Calculated properties

| formula | space group | case | method | theoretical widest gap near the Fermi level [eV] | net spin moment of the cell [μB] | largest spin moment on one atom [μB] | observed |
|---|---|---|---|---|---|---|---|
| CaI2 | R-3m | neutral Ca interstitial, 36-atom cell | r2SCAN0 | 4.548 | 2 | 0.211 | undoped CaI2 (P-3m1): band gap 6.0 eV |